DFT results

Al2GaO6Sc [R3] by SevenNet-0 (machine-learned potential) -> lowest zone-centre optic mode frequency (negative when imaginary) 169.0 cm-1
MgBrI [P3m1], -0.8% uniaxial strain along [11-20] by PBE+D3(BJ) -> lowest zone-centre optic mode frequency (negative when imaginary) 78.20 cm-1
B2 W0.5Mo0.5, +1.5% biaxial strain in the (001) plane by EAM (force field) -> lowest zone-centre optic mode frequency (negative when imaginary) 184.1 cm-1
NbP [P-6m2], -2.25% biaxial strain in the (10-10) plane by r²SCAN -> lowest zone-centre optic mode frequency (negative when imaginary) 341.4 cm-1
SSe2Zn3 [I-4m2], -3% uniaxial strain along [001] by GGA-PBEsol -> lowest zone-centre optic mode frequency (negative when imaginary) 65.39 cm-1
CoCuTa2 [P4/mmm] by EAM (force field) (remark: doubtful: it relaxed to a cell whose proportions differ from the given one's by over 8%) -> lowest zone-centre optic mode frequency (negative when imaginary) 104.1 cm-1
ordered In0.5Ga0.5N [P3m1], at 9 GPa by GGA-PBEsol -> lowest zone-centre optic mode frequency (negative when imaginary) 99.44 cm-1
ordered In0.5Ga0.5Te [P-3m1] by PBE+D3(BJ) -> lowest zone-centre optic mode frequency (negative when imaginary) 18.81 cm-1
Se2Ti, freestanding sheet by r2SCAN+SOC -> lowest zone-centre optic mode frequency (negative when imaginary) 122.7 cm-1
CGa2O [P-6m2] by GGA-PBE -> lowest zone-centre optic mode frequency (negative when imaginary) -100.8 cm-1
ordered Cd0.375Zn0.625 [Pmm2] by PET-MAD-S 1.6 (machine-learned potential) (remark: doubtful: it relaxed to a cell whose proportions differ from the given one's by over 8%) -> lowest zone-centre optic mode frequency (negative when imaginary) 43.61 cm-1
AlCoIrNi [F-43m] by PET-OMat-S (machine-learned potential) -> lowest zone-centre optic mode frequency (negative when imaginary) 159.6 cm-1
S6Si2Sn [C2] by MACE-MPA-0+D3(BJ) (machine-learned potential) -> lowest zone-centre optic mode frequency (negative when imaginary) 62.15 cm-1
Cd2ZnTe3 [Imm2], -0.75% uniaxial strain along [001] by bond-order (force field) -> lowest zone-centre optic mode frequency (negative when imaginary) 61.57 cm-1
O3RuTi [R3c] by PET-OMat-S (machine-learned potential) (remark: doubtful: it relaxed to a cell whose proportions differ from the given one's by over 8%) -> lowest zone-centre optic mode frequency (negative when imaginary) 108.4 cm-1
CsCl-type MgPd, +1% uniaxial strain along [001] by EAM (force field) -> lowest zone-centre optic mode frequency (negative when imaginary) 277.1 cm-1
Cd5SSe6Zn2 [R3m] by MACE-MPA-0 (machine-learned potential) -> lowest zone-centre optic mode frequency (negative when imaginary) 19.58 cm-1
rhombohedral AgBiSe2 [R-3m] by r²SCAN -> lowest zone-centre optic mode frequency (negative when imaginary) 60.56 cm-1
CsCl-type BrCs, +2.4% biaxial strain in the (110) plane by DFT-LDA -> lowest zone-centre optic mode frequency (negative when imaginary) 66.27 cm-1
Au6Cs4S5 [P31m] by r²SCAN -> lowest zone-centre optic mode frequency (negative when imaginary) 24.59 cm-1, average ε∞ 4.137, long-wavelength index of refraction (isotropic average) 2.034, signed birefringence (nε − nω) -0.251
AuCu7O4 [P2/m] by MACE-MPA-0+D3(BJ) (machine-learned potential) -> lowest zone-centre optic mode frequency (negative when imaginary) 43.39 cm-1
YAlN2 [P4/mmm], on the lattice of YScN2 by PET-MAD-S 1.6 (machine-learned potential) -> lowest zone-centre optic mode frequency (negative when imaginary) -348.6 cm-1
Pb2Pt3STe [R3m] by PET-OMAD-S (machine-learned potential) (remark: doubtful: it relaxed to a cell whose proportions differ from the given one's by over 8%) -> lowest zone-centre optic mode frequency (negative when imaginary) 31.09 cm-1
CoFe2Ni4Pt [Pmmm] by EAM (force field) -> lowest zone-centre optic mode frequency (negative when imaginary) 109.5 cm-1